{"formula": "product complex (PC) for the ligand exchange WBr5(g) + AlI3(g) → WBr4I(g) + AlBrI2(g)", "case": "doublet", "xc": "PW6B95-D3(BJ)//ωB97X-D3(BJ)", "remark": "not checked against measurements; strong spin-orbit coupling is left out", "ΔH_298 with respect to the isolated reactants [kJ mol⁻¹]": -117.4}
{"formula": "intermediate of the gas-phase reaction Ti(N(CH3)2)4 + Si(NH2)4 → Ti(N(CH3)2)3(NH2) + Si(NH2)3(N(CH3)2)", "case": "singlet, with both the old and the new bonds; second reactant: a molecular model of an amino group; surface modeled: silicon nitride", "xc": "r2SCAN-D4//ωB97X-D3(BJ)", "remark": "not checked against measurements", "ΔH_298 with respect to the isolated reactants [kJ mol⁻¹]": -3.9}